When the Sb_B–H_ad complex in free-standing monolayer h-BN is calculated with rev-vdW-DF2 (remark: such values missed their lab check), the transition level above valence band (+1/0) is 0.85 eV, the transition level relative to the vacuum level (+1/0) is -5.12 eV, the transition level above valence band (0/-1) is 3.53 eV and the transition level relative to the vacuum level (0/-1) is -2.44 eV.
We ran HSE06 on Nb on Si's site in zinc-blende GeSi (F-43m) (remark: less sure for a partly filled d or f shell) and found that its transition level above valence band (0/-1) is 0.44 eV.
When a palladium-for-indium substitution in indium aluminum nitride InAl$_{7}$N$_{8}$ (Cm) (ordered phase of the alloy) is calculated with DD-RSH-CAM (remark: less sure for a partly filled d or f shell; a charge may not be stable), the transition level above valence band (-2/-3) is 5.05 eV and the transition level below conduction band (-2/-3) is 0.16 eV.
We ran DD-r2SCAN on an arsenic-for-zirconium substitution in baddeleyite (zirconium oxide) (M$_{tot}$ = 1 μ_B at q = -2, M$_{tot}$ = 0 μ_B at q = -3) (remark: one charge is never the lowest (negative U); the same atoms are lower as another defect) and found that its transition level above valence band (-2/-3) is 5.33 eV and its transition level below conduction band (-2/-3) is 0.68 eV.
We ran dielectric-dependent range-separated hybrid r2SCAN on Re substituting for Sn in free-standing monolayer 1T-SnS$_{2}$ (remark: a charge is only barely stable; such values missed their lab check) and found that its transition level above valence band (-1/-2) is 3.49 eV, its transition level below conduction band (-1/-2) is 0.09 eV and its transition level relative to the vacuum level (-1/-2) is -4.54 eV.
When an yttrium–vacancy defect pair (Y$_\text{Al}$–V$_\text{O}$) in corundum (aluminium oxide) (most favourable atomic arrangement for each defect charge) is calculated with r2SCAN (remark: not checked against measurements), the transition level above valence band (+2/+1) is 2.49 eV, the pressure coefficient of the transition level's height above the valence band (+2/+1) is -18 meV/GPa and the pressure coefficient of the transition level's depth below the conduction band (+2/+1) is 68 meV/GPa.
We ran DD-r2SCAN on P on Si's site next to a vacancy of O in ZrSiO4 (I41/amd) (in its lowest form at each charge) (remark: the spin is unsure; not checked against measurements) and found that its transition level above valence band (0/-1) is 6.38 eV, its pressure coefficient of the transition level's height above the valence band (0/-1) is -3 meV/GPa and its pressure coefficient of the transition level's depth below the conduction band (0/-1) is 30 meV/GPa.
We ran r2SCAN on an aluminum–vacancy defect pair (Al$_\text{Zn}$–V$_\text{S}$) in zinc blende ZnS (most favourable atomic arrangement for each defect charge) (remark: the pair may not be bound; not checked against measurements) and found that its transition level above valence band (+3/+1) is 0.54 eV, its pressure coefficient of the transition level's height above the valence band (+3/+1) is -113 meV/GPa and its pressure coefficient of the transition level's depth below the conduction band (+3/+1) is 171 meV/GPa.
When C on O's site next to Sr on Hf's site in HfZrO4 (Pc) (an ordered alloy, in its lowest form at each charge) is calculated with HSE06 (remark: its two charges lie on unlike sites or axes; not checked against measurements), the transition level above valence band (-1/-2) is 3.51 eV, the pressure coefficient of the transition level's height above the valence band (-1/-2) is 7 meV/GPa and the pressure coefficient of the transition level's depth below the conduction band (-1/-2) is 4 meV/GPa.
We ran DD-r2SCAN on a sulfur–sulfur defect pair (S$_\text{O}$–S$_\text{O}$) in wurtzite zinc(II) oxide (most favourable atomic arrangement for each defect charge) (remark: the pair may not be bound; not checked against measurements) and found that its transition level above valence band (+2/0) is 0.91 eV, its pressure coefficient of the transition level's height above the valence band (+2/0) is -14 meV/GPa and its pressure coefficient of the transition level's depth below the conduction band (+2/0) is 29 meV/GPa.
We ran r2SCAN on Mg on C's site in C (Fd-3m) (net spin 3 μB at charge +1 and 2 μB at charge 0) (remark: this method missed its lab check) and found that its transition level above valence band (+1/0) is 0.88 eV and its transition level below conduction band (+1/0) is 3.48 eV.
When Ta adsorbed on free-standing single-layer 2H-WS$_{2}$ is calculated with rev-vdW-DF2 (remark: such values missed their lab check), the transition level above valence band (+2/+1) is -1.13 eV, the transition level below conduction band (+2/+1) is 3.00 eV and the transition level relative to the vacuum level (+2/+1) is -7.06 eV.
We ran DD-RSH-CAM on a rhodium-for-tantalum substitution in tritantalum pentanitride (Cmcm) (occupying 8f with 6 N neighbours at an average 2.09 Å) (remark: less sure for a partly filled d or f shell; a charge may not be stable) and found that its transition level above valence band (+4/+3) is 0.63 eV, its transition level below conduction band (+4/+3) is 1.68 eV, its transition level above valence band (+3/+2) is 0.69 eV and its transition level below conduction band (+3/+2) is 1.62 eV.
When a tungsten–hydrogen defect pair (W$_\text{Hf}$–H$_\text{i}$) in monoclinic hafnium dioxide (P2$_{1}$/c) (spin-polarized, total moment 2 μB at charge state +1 and 1 μB at charge state 0, not the lowest-energy structure but a metastable one at charge state +1) is calculated with DD-r2SCAN, the transition level above valence band (+1/0) is 3.95 eV and the transition level below conduction band (+1/0) is 2.63 eV.
We ran DD-r2SCAN on F on O's site in wurtzite BeO (P63mc) (net spin 1 μB at charge -2 and 0 μB at charge -3, in a metastable form at charge -2) (remark: it has rearranged away from the named sites; one charge is never the lowest (negative U)) and found that its transition level above valence band (-2/-3) is 9.60 eV and its transition level below conduction band (-2/-3) is 2.11 eV.
We ran r2SCAN+rVV10 with HSE06 band edges + a hydrogenic model with r2SCAN's band mass on interstitial copper in rock salt lead(II) selenide (remark: a lower state may be missing; spin-orbit coupling matters here, and is left out; less sure for a partly filled d or f shell; this method missed its lab check) and found that its transition level above valence band (+1/0) is 0.72 eV and its transition level below conduction band (+1/0) is 0.00 eV.
We ran DD-r2SCAN on a silicon-for-yttrium substitution in C-type yttrium(III) oxide (Y site, CN = 6 (O), d$_{avg}$ = 2.28 Å, M = 1 μB (q = +2), 0 μB (q = +1)) and found that its transition level above valence band (+2/+1) is 1.45 eV and its transition level below conduction band (+2/+1) is 5.36 eV.
When a carbon–germanium defect pair (C$_\text{Si}$–Ge$_\text{Si}$) in β-trisilicon tetranitride (P6$_{3}$/m) (M$_{tot}$ = 1 μ_B at q = -1, M$_{tot}$ = 0 μ_B at q = -2) is calculated with HSE06, the transition level above valence band (-1/-2) is 4.16 eV and the transition level below conduction band (-1/-2) is 1.60 eV.
We ran HSE06 on C on Si's site next to Cl on C's site in 4H-SiC (P63mc) (in its lowest form at each charge) (remark: its two charges lie on unlike sites or axes; not checked against measurements) and found that its transition level above valence band (+3/+2) is 0.90 eV, its pressure coefficient of the transition level's height above the valence band (+3/+2) is 2 meV/GPa and its pressure coefficient of the transition level's depth below the conduction band (+3/+2) is 1 meV/GPa.
We ran DD-RSH-CAM on a chromium-for-magnesium substitution in magnesium cadmium telluride Mg$_{3}$CdTe$_{4}$ (P-43m) (ordered phase of the alloy) (remark: spin-orbit coupling matters here, and is left out; less sure for a partly filled d or f shell; this method missed its lab check) and found that its transition level above valence band (0/-1) is 2.55 eV and its transition level below conduction band (0/-1) is 0.81 eV.
We ran DD-RSH-CAM on an iron-for-aluminum substitution in gallium aluminum phosphide GaAl$_{3}$P$_{4}$ (P-43m) (ordered phase of the alloy) (remark: less sure for a partly filled d or f shell; this method missed its lab check) and found that its transition level above valence band (0/-1) is 1.18 eV and its transition level below conduction band (0/-1) is 1.28 eV.
We ran r2SCAN on interstitial fluorine in bixbyite indium sesquioxide (Ia-3) (M$_{tot}$ = 1 μ_B at q = 0, M$_{tot}$ = 0 μ_B at q = -1) (remark: this method missed its lab check) and found that its transition level above valence band (0/-1) is 0.30 eV and its transition level below conduction band (0/-1) is 1.37 eV.
We ran HSE06 on an iron-for-aluminum substitution in Al$_{8}$SbAs$_{7}$ (F-43m) (site 16e of an ordered alloy, neighbours 3×As and 1×Sb, ⟨d⟩ = 2.49 Å) (remark: less sure for a partly filled d or f shell; this method missed its lab check) and found that its transition level above valence band (0/-1) is 0.78 eV and its transition level below conduction band (0/-1) is 0.88 eV.
When interstitial Mg in amorphous SiOCN containing 11% H (ensemble mean over amorphous models, lowest-energy site in each) is calculated with PBEsol on r2SCAN geometries (remark: not checked against measurements; the glass is a bond-switching model), the transition level above valence band (+2/0) is 1.78 eV.
We ran DD-RSH-CAM on a rhodium-for-yttrium substitution in rhombohedral yttrium oxide fluoride (R-3m) (remark: less sure for a partly filled d or f shell; the host's gap may be too wide) and found that its transition level above valence band (-1/-2) is 5.14 eV and its transition level below conduction band (-1/-2) is 3.38 eV.
We ran DD-RSH-CAM on a potassium-for-silicon substitution in hafnon (hafnium orthosilicate) and found that its transition level above valence band (0/-1) is 3.51 eV, its transition level below conduction band (0/-1) is 5.38 eV, its transition level above valence band (-1/-3) is 4.38 eV and its transition level below conduction band (-1/-3) is 4.51 eV.
When a zinc–zinc defect pair (Zn$_\text{Ga}$–Zn$_\text{Ga}$) in beta-gallia (most favourable atomic arrangement for each defect charge) is calculated with r2SCAN (remark: its two charges lie on unlike sites or axes; not checked against measurements), the transition level above valence band (0/-1) is 0.17 eV, the pressure coefficient of the transition level's height above the valence band (0/-1) is -16 meV/GPa and the pressure coefficient of the transition level's depth below the conduction band (0/-1) is 61 meV/GPa.
When Na on Hf's site in 1T-HfS2 (P-3m1) is calculated with DD-RSH-CAM, the transition level above valence band (+1/-3) is 0.68 eV and the transition level below conduction band (+1/-3) is 1.38 eV.
When a fluorine-for-sulfur substitution in Ge$_{4}$SeS$_{3}$ (P-1) (chemically ordered alloy, 2i site, 3 Ge neighbors, mean bond length 2.44 Å) is calculated with HSE06 (remark: this method missed its lab check), the transition level above valence band (+1/-1) is 1.02 eV and the transition level below conduction band (+1/-1) is 0.62 eV.
We ran r2SCAN+rVV10 on fluorine occupying one sulfur site in a single layer of 2H-MoS$_{2}$ in vacuum with both in-plane lattice constants reduced by 2% (remark: such values missed their lab check) and found that its transition level above valence band (+1/0) is 1.03 eV, its transition level below conduction band (+1/0) is 0.99 eV, its transition level relative to the vacuum level (+1/0) is -5.07 eV, its transition level above valence band (0/-1) is 2.03 eV, its transition level below conduction band (0/-1) is -0.01 eV and its transition level relative to the vacuum level (0/-1) is -4.07 eV.
When Rh on Al's site in InAl3P4 (P-43m) (an ordered alloy) is calculated with DD-RSH-CAM (remark: less sure for a partly filled d or f shell; a charge may not be stable), the transition level above valence band (+2/+1) is 0.12 eV and the transition level below conduction band (+2/+1) is 2.43 eV.
We ran DD-RSH-CAM on a barium-for-aluminum substitution in gallium aluminum antimonide GaAlSb$_{2}$ (P-4m2) (ordered phase of the alloy) (remark: spin-orbit coupling matters here, and is left out; this method missed its lab check) and found that its transition level above valence band (+1/-1) is 0.40 eV and its transition level below conduction band (+1/-1) is 0.76 eV.